First-principles data

| Compound | Space group | Case | Functional | Remark | Result |
|---|---|---|---|---|---|
| Na₂LaO₆I | R3̄ | Cl atom occupying an O lattice site, on 1 of 18 sublattice sites | mBEEF | doubtful: it includes the strain energy of another functional's geometry | substitution energy E_sub 1.48 eV |
| MoRuAl(1 1 0) surface | I4mm | t_film = 4.2 Å | DFT (PBEsol) | - | E_surf 2.73 J m⁻² |